Simulation summary

At the r²SCAN+rVV10 level, the reaction Al-O + HBr → Al-Br + H-O of one molecule with one Al-O bond in amorphous Al2O3 (at one 1.88 Å bond picked for a low transition state, with the attacked Al bonded to 5 O, and the leaving O to 3 Al at angles of 94° and 131° to the bond, in the product) (remark: a learned potential made the glass; other bonds change too; the molecule falls apart with no barrier; the attacked bond doesn't fully break) shows a leaving-group distance d(Al–O_lg) at the attacked Al of 2.29 Å, a distance between the attacked Al and the Br of the molecule of 2.64 Å, a distance between the Br of the molecule and the transferred H of 2.33 Å and a distance between the leaving-group oxygen and the transferring hydrogen of 0.98 Å.
At the r²SCAN+rVV10 level, the reaction Al-O + H2O → Al-OH + H-O of one molecule with one Al-O bond in amorphous phase of Al₂SiO₅ (at one 1.7 Å bond picked for a low transition state and for a low product, with the attacked Al bonded to 4 O, and the leaving O to 2 Al at an angle of 126° to the bond, in the product) (remark: a learned potential made the glass; other bonds change too; the attacked bond doesn't fully break) shows a leaving-group distance d(Al–O_lg) at the attacked Al of 1.88 Å, a distance between the attacked Al and the O of the molecule of 1.94 Å, a distance between the O of the molecule and the transferred H of 2.41 Å and a distance between the leaving-group oxygen and the transferring hydrogen of 0.98 Å.